1. InGaO₃ II, at 3 GPa: optPBE-vdW minimum optical phonon frequency ω_min at the Γ point (imaginary modes negative) 81.25 cm⁻¹
2. hexagonal strontium monoaluminate (P6₃22, no. 182): r2SCAN (remark: without LO-TO splitting) maximum zone-center phonon frequency (no LO-TO splitting) 1031 cm⁻¹